DFT results

rev-vdW-DF2 gives breakdown of Al(CH$_{3}$)$_{2}$ already adsorbed on Al/Ni-terminated NiAl(110) into Al(CH$_{3}$)* and CH$_{3}$* (remark: this method puts whole depositions too far uphill) a ΔE$_{rxn}$ (species adsorbed separately) of 0.25 eV. r²SCAN + a Boltzmann size-effect model predicts that B19 WIr (Pmma) ((101) top surface, current along [010], single crystal with fully diffuse surfaces) (remark: not checked against measurements; its bulk resistivity comes from a calculation that missed its lab check) has a resistivity at 295 K for a film thickness of 5 nm of 17.3 μΩ cm, a resistivity at 295 K for a film thickness of 10 nm of 14.7 μΩ cm and a resistivity at 295 K for a film thickness of 20 nm of 13.1 μΩ cm. r²SCAN ΔSCF on r²SCAN+rVV10 geometries predicts that an N atom (bonded to H, N and C) of intact adsorbed benzotriazole on clean Cu(111) surface (surface concentration Γ = 1.14 nm⁻²) (remark: its lab check passed, but had no case like this) has a N 1s core-level binding energy (CLBE, Fermi-level reference, aligned to one measured peak) of 401.04 eV. LAK on r²SCAN geometries gives a Zn atom (bonded to 4 O; 3.38 Å from the defect) at interstitial H (charge -1; as H on metal; nearest metals Ga at 1.6 Å, Ga at 2.5 Å, Zn at 2.8 Å, Zn at 2.9 Å and Zn at 3.4 Å) in a-InGaZnO (In:Ga:Zn = 1:3:2) (remark: such values missed their lab check; a learned potential made the glass; usually not the lowest form at this charge; includes a lasting rearrangement of the glass) a ⁶⁷Zn quadrupolar coupling constant C_Q of -18.5 MHz. RPBE//r²SCAN+rVV10 gives the etch step (*N)2(*NH)GeF + HCl(g) → (*N)2GeClF···*NH2 (HCl adding across the Ge-N back bond (to *NH); Ge in place of the reacting Si atom) on β-Si3N4(0001) with 6.0 NH2 and 6.0 NH per nm² (1.50 nm² cell) (remark: not checked against measurements) a reaction energy ΔE$_{r}$ (product relative to isolated reactants) of 0.53 eV. HSE06 on r²SCAN geometries predicts that a Ga atom (neighbours O at 1.84, 1.88, 1.88 and 1.90 Å; nearest metal Ga at 3.07 Å; 4.72 Å from the defect) at an O vacancy (charge +1; the missing O was bonded to 3 Ga; nearest metals Ga at 1.8 Å, Ga at 2.5 Å, Ga at 2.7 Å, In at 3.0 Å and Ga at 3.3 Å) in amorphous In-Ga oxide (In:Ga = 1:1) (remark: a learned potential made the glass; it may ionize in a larger cell; this form is never the stable one in HSE06) has a s-orbital spin population in the atom's PAW sphere of 0.008 electrons, a p-orbital spin population in the atom's PAW sphere of 0.005 electrons and a d-orbital spin population in the atom's PAW sphere of 0.001 electrons. PBE0-D3(BJ)//ωB97X-D3(BJ) predicts that gaseous W(iPr)Cl5 (name: pentachloro(isopropyl)tungsten) (remark: not checked against measurements) has a VIE of 9.41 eV, an adiabatic IP (cation undergoes rearrangement) of 7.05 eV, an electron affinity at the fixed neutral geometry of 3.29 eV, an EA_adiab of 3.58 eV and a vertical photodetachment energy of the anion of 3.82 eV. HSE06 (partly with r²SCAN force constants) + T-matrix and Boltzmann transport gives O incorporated on the As sublattice (OAs) in gallium arsenide (GaAs) (charge state -1, off-center O, free-carrier scattering neglected, defect concentration 1×10²⁰ cm⁻³) (remark: the same calculation in r2SCAN missed its lab check on dopants that give free carriers; from a small supercell, whose images affect the defect strongly) a mean phonon-defect scattering rate at 0.5 THz (mass perturbation only) of 0.0072 ns⁻¹, a mean phonon-defect scattering rate at 1 THz (mass perturbation only) of 0.12 ns⁻¹, a mean phonon-defect scattering rate at 1.5 THz (mass perturbation only) of 0.70 ns⁻¹, a mean phonon-defect scattering rate at 2 THz (mass perturbation only) of 3.6 ns⁻¹, a mean phonon-defect scattering rate at 3 THz (mass perturbation only) of 20 ns⁻¹ and a mean phonon-defect scattering rate at 4 THz (mass perturbation only) of 6.6 ns⁻¹. DD-PBE0 predicts that interstitial hydrogen in amorphous indium gallium zinc oxide (In:Ga:Zn = 3:1:1) (168-atom model no. 5, E$_{F}$ = E$_{CBM}$, chemical potential from ½H$_{2}$) (remark: a learned potential made the glass; the activation energy is too high, to judge by measurements; the highest saddle's energy is only estimated) has an E$_{form}$,min + E$_{mig}$ (long-range), charge +1 of 0.50 eV. optB88-vdW//r²SCAN+rVV10 gives the reaction [CHO2]* + Ru(EtCp)2 → EtCp* + [CHO2]Ru(EtCp) (Ru(EtCp)2 = bis(ethylcyclopentadienyl)ruthenium) at a full inhibitor layer of HCOOH (bound by HCOOH + OH* → CHO2* + H2O; 4.1 per nm²), less one molecule per cell, on a-SiO$_{2}$ with an OH site density of 4.1 sites/nm² (1.45 nm² of surface per supercell) (remark: not checked against measurements; from a constrained structure, not a true saddle; one patch of a glass that a learned potential made; the constraint may raise the top; the slab has a lower form) a transition-state energy relative to the separated reactants of 2.25 eV and an E$_{a}$ from the adsorbed state of 3.28 eV. harmonic transition-state theory on rev-vdW-DF2 gives *H$_{2}$O + *Cl → *HCl + *OH on Ru(0001) (remark: this method missed its lab check on barriers; only an estimate, as no saddle converged) a log10(k$_{f}$/s⁻¹) at 200 °C, per site at unit coverages of -1.3, a log10(k$_{f}$/s⁻¹) at 300 °C, per site at unit coverages of 1.2, a log10(k$_{f}$/s⁻¹) at 400 °C, per site at unit coverages of 3.0 and a log10 of the reverse rate constant in s⁻¹ at 300 °C, per site at unit coverages of 12.8. rev-vdW-DF2 predicts that a 4-layer stack of InSe in AbbA CaaC AccA CbbC stacking (sites lettered from the bottom, anions in capitals) (remark: not checked against measurements) has an atom-averaged electrostatic potential of layer 2 minus that of layer 1 (counting from the bottom) of 28.9 mV, an atom-averaged electrostatic potential of layer 3 minus that of layer 2 (counting from the bottom) of 0.0 mV and an atom-averaged electrostatic potential of layer 4 minus that of layer 3 (counting from the bottom) of -28.9 mV. rev-vdW-DF2 gives SO2 adsorbed on bare TiN(100) (coverage 0.86 per nm², intact) a shortest O(adsorbate)-Ti(surface) bond length of 2.04 Å. r2SCAN predicts that an O atom (bonded to 3 In; to 3 In and 1 Ga without the defect; 2.91 Å from the defect) at an O vacancy (charge +2; the missing O was bonded to 3 In and 1 Zn; nearest metals In at 2.3 Å, In at 2.4 Å, In at 2.4 Å, Zn at 2.7 Å and Ga at 3.6 Å) in a-InGaZnO (In:Ga:Zn = 4:1:1) (remark: such values missed their lab check; a learned potential made the glass; includes a lasting rearrangement of the glass) has a ¹⁷O quadrupole coupling constant (C_Q) of 4.82 MHz and a quadrupole asymmetry parameter η of 0.47. r²SCAN+rVV10//rev-vdW-DF2 gives the reaction Mo(CH2CHCH2)Cp(CO)2* → Mo(cyclo[CCHCHCHCH])(CH2CHCH2)(CO)2* + H* on Mo(111) (remark: this method puts whole depositions too far uphill) a ΔE$_{rxn}$ (species adsorbed separately) of -1.12 eV. LDA on r²SCAN+rVV10 geometries gives (0001)-oriented wurtzite Al$_{0.75}$Sc$_{0.25}$N between shorted (111)-oriented copper electrodes (single-domain film of 8 cation layers, minority cations ordered in zigzag chains, sharp interfaces, fcc Cu electrodes strained to the film lattice) (remark: not checked against measurements) a normal component of the electric field within the film (negative if directed against the polarisation) of 0.1 MV/cm. ωB97M-V//ωB97X-D3(BJ) predicts that gaseous TaCl2⁻ (anion of: tantalum dichloride) (remark: a ground state's spin is unsure) has a spin multiplicity of the lowest electronic state of 3. r2SCAN predicts that interstitial H in a-InGaZnO$_{4}$ at a reduced density of 4.75 g/cm³ (model 3 (168 atoms/cell)) (remark: a learned potential made the glass; the activation energy is too high, to judge by measurements) has a long-range migration barrier from the lowest-energy site, charge state +1 of 1.62 eV. r²SCAN on HSE06 geometries gives Au incorporated on the Hf sublattice (AuHf) in monoclinic hafnium oxide (charge -2, spin 1/2, about C1 symmetry, nucleus: O with 4 Hf at 2.10 to 2.29 Å, 4.47 Å from the atom with the most spin) an eQV_zz/h at the ¹⁷O nucleus of -0.68 MHz and a Voronoi spin population of the atom of 0.012 electrons. LC-ωPBE-D3(BJ)/SMD//B3LYP-D4 predicts that the aqueous cleavage of the Sn-O bond of Sn(OH)3-OGa(OH)2(H2O) (a cluster model of an oxide of In, Ga, Zn or Sn, such as IGZO or ITO) by HF2⁻ (3 further explicit waters, etchant at 1 mol/L, a path on which the metal first binds the new group) (remark: this method missed its lab check; includes the metal's uptake of water; the metal may hold too few waters; forms with a further bridge, which can be much lower, were left out) has a G$_{rel}$ of the reactant complex (RC) at 25 °C, with the infinitely separated reactants set to zero of -57.3 kJ/mol, a ΔG‡(TS1) vs. separated reactants (Sn–F formation, 25 °C) of -11.1 kJ/mol, a ΔG(separated reactants → intermediate) at 25 °C, with the bond still intact and a new ligand other than water on the metal of -81.4 kJ/mol, a ΔG‡(TS2) with respect to the separated reactants for Sn–O bond scission at 25 °C of -36.9 kJ/mol and a Gibbs free energy of the product complex relative to the separated reactants at 25 °C of -91.6 kJ/mol. r²SCAN+rVV10 predicts that Co_6 on clean TaC(100) (lowest-energy non-flat-lying structure) has a shortest Co-Co bond length in the cluster of 2.29 Å, a nearest-neighbor distance to a surface C atom of 1.87 Å, a total Bader charge of the cluster of 0.01 e, a net Hirshfeld spin moment of the cluster of 11.3 μB and an adhesion energy from a single-point free-cluster reference at the supported geometry (positive if bound) of 12.23 eV. r2SCAN gives a Zn atom (bonded to 4 O; 3.77 Å from the defect) at an O vacancy holding one H (charge +1; as H on metal; the missing O was bonded to 4 Zn; nearest metals Zn at 1.9 Å, Zn at 2.1 Å, Zn at 2.4 Å, Zn at 2.8 Å and Zn at 2.9 Å) in a-InGaZnO (In:Ga:Zn = 1:1:4) (remark: such values missed their lab check; a learned potential made the glass) a ⁶⁷Zn quadrupolar coupling constant C_Q of 21.4 MHz and a quadrupole asymmetry parameter η of 0.83. HISS predicts that a Si dangling bond (backed by three Si, a centre of the Pb family) near the interface of HfO$_{2}$-on-SiO$_{2}$ double layer on Si(110) (0.7 Å into the Si from interface 1, the upper (110) face of Si against SiO2, total charge 0, reaction: Si• + H2 → Si-H + H) (remark: one path at one site in one model; an end point may not be fully relaxed; the same calculation in HSE06 missed its lab check) has an E$_{IS}$ relative to neutral DB + H$_{2}$(g) of 0.19 eV, a ΔE$_{TS}$ vs. DB⁰ + H$_{2}$(g) of 1.17 eV, a final-state energy, E$_{FS}$, with the bare neutral dangling bond and H$_{2}$ in the gas phase as the energy zero of 1.10 eV and an E(separated products) − E(separated reactants) of 1.05 eV. r²SCAN-D4//PBE0-D3(BJ) predicts that the gas-phase reaction Ru(C2H5)Cp(CO)2 → RuHCp(CO)2 + C2H4 (remark: not checked against measurements) has a ΔH_298K of reaction of 69.0 kJ/mol.